First-principles data

r²SCAN+rVV10 run on TbMg(110)/Si2N2O(110) interface finished: smallest cross-interface atomic separation = 2.19 Å, potential step due to the interface dipole = 0.0624 eV
r²SCAN+rVV10 run on δ-NbN(100)/CaSO4(010) interface finished: smallest cross-interface atomic separation = 2.29 Å, potential step due to the interface dipole = 0.420 eV
r²SCAN+rVV10 run on SrMg2Sb2(0001)/trigonal SiO2(10-10) interface finished: smallest cross-interface atomic separation = 1.88 Å
r²SCAN+rVV10 run on Pnma TiSi(001) on P63/mmc LiO(10-10) finished: smallest cross-interface atomic separation = 1.78 Å, potential step due to the interface dipole = 1.14 eV
r²SCAN+rVV10 run on YSi(010)/Bi12GeO20(110) interface finished: smallest cross-interface atomic separation = 2.12 Å, potential step due to the interface dipole = -0.778 eV
r²SCAN+rVV10 run on Cu2ZnGeTe4(001)/Si(100) interface finished: smallest cross-interface atomic separation = 2.27 Å
r²SCAN+rVV10 run on Fm-3m Ca(100) on I4/mmm Ba2SnO4(001) finished: smallest cross-interface atomic separation = 2.25 Å, potential step due to the interface dipole = 2.31 eV
r²SCAN+rVV10 run on Cu(100)/AgSbF6(110) interface finished: smallest cross-interface atomic separation = 2.07 Å, potential step due to the interface dipole = -2.38 eV
r²SCAN+rVV10 run on Al(100)/PbTe(100) interface finished: smallest cross-interface atomic separation = 2.80 Å, potential step due to the interface dipole = 0.291 eV
r²SCAN+rVV10 run on Pt(100)/LaCuOSe(102) interface finished: smallest cross-interface atomic separation = 2.05 Å, potential step due to the interface dipole = 1.99 eV
r²SCAN+rVV10 run on Ca(110)/CoAl2O4(110) interface finished: smallest cross-interface atomic separation = 2.24 Å, potential step due to the interface dipole = -0.919 eV
r²SCAN+rVV10 run on HfC(100)/Nd2O2Te(103) interface finished: smallest cross-interface atomic separation = 2.14 Å, potential step due to the interface dipole = 0.430 eV
r²SCAN+rVV10 run on AlB2-type YSi2(10-10)/Ba2SnO4(001) interface finished: smallest cross-interface atomic separation = 1.93 Å, potential step due to the interface dipole = 3.91 eV
r²SCAN+rVV10 run on YPt3(110)/Cu3TaTe4(110) interface, lattice match 2 finished: smallest cross-interface atomic separation = 2.48 Å, potential step due to the interface dipole = 0.00524 eV
r²SCAN+rVV10 run on Nb5Se4(100)/RhF3(10-14) interface finished: smallest cross-interface atomic separation = 2.02 Å, potential step due to the interface dipole = -4.78 eV
r²SCAN+rVV10 run on Pd(111)/MnTe(0001) interface finished: smallest cross-interface atomic separation = 2.51 Å, potential step due to the interface dipole = 0.0200 eV
r²SCAN+rVV10 run on Immm V3B4(112) on R-3m RbYS2(0001) finished: smallest cross-interface atomic separation = 3.37 Å, potential step due to the interface dipole = 2.87 eV
r²SCAN+rVV10 run on ZrTe5(021)/BAs(110) interface finished: smallest cross-interface atomic separation = 2.24 Å, potential step due to the interface dipole = -0.0561 eV
r²SCAN+rVV10 run on ZrGe2(010)/cubic CdSe(100) interface finished: smallest cross-interface atomic separation = 2.69 Å, potential step due to the interface dipole = -2.62 eV
r²SCAN+rVV10 run on F-43m NiMnSb(100) on Cmcm VB(010) finished: smallest cross-interface atomic separation = 2.07 Å, contact potential = -0.0391 eV
r²SCAN+rVV10 run on Fm-3m VN(100) on R-3m CuInO2(11-20) finished: smallest cross-interface atomic separation = 1.89 Å, potential step due to the interface dipole = -0.143 eV
r²SCAN+rVV10 run on Cmcm NiB(110) on R-3c AlF3(11-20) finished: smallest cross-interface atomic separation = 2.11 Å, potential step due to the interface dipole = -0.818 eV
r²SCAN+rVV10 run on Ac(111)/AlN(10-10) interface finished: smallest cross-interface atomic separation = 2.49 Å, potential step due to the interface dipole = -0.631 eV
r²SCAN+rVV10 run on ZrH2(101)/Si3Ge(210) [diamond structure (310)] interface finished: smallest cross-interface atomic separation = 2.21 Å, potential step due to the interface dipole = -0.833 eV